Within hybrid DFT (HSE06), HfOSe (space group P4/nmm) is found to have an a of 3.612 Å, a lattice parameter c of 6.640 Å, a mass density of 10.48 g/cm^3, a mean nearest-neighbor separation of 2.397 Å, a minimum distance from Se to its nearest neighbors of 2.837 Å and a distance from selenium to the furthest atom in its first coordination sphere of 3.091 Å.